First-principles data

Calculations on LiCd<sub>2</sub>GaTe<sub>4</sub> (lithium cadmium gallium telluride) in #121 with DFT-PBEsol yield a θ<sub>D</sub> from the mean sound velocity of 167.5 K.
Calculations on ordered Hg<sub>0.2</sub>Zn<sub>0.8</sub>S<sub>0.2</sub>Te<sub>0.8</sub> in #82 with DFT-PBEsol yield a θ<sub>D</sub> from the mean sound velocity of 215.1 K.
With DFT-PBEsol, we obtain for intermetallic V<sub>5</sub>Ga in #65 a θ<sub>D</sub> from the mean sound velocity of 423.7 K.
Calculations on RbLi₂ScAs₂ in P-3m1, No. 164 with DFT (LDA) yield a θ<sub>D</sub> from the mean sound velocity of 323.7 K.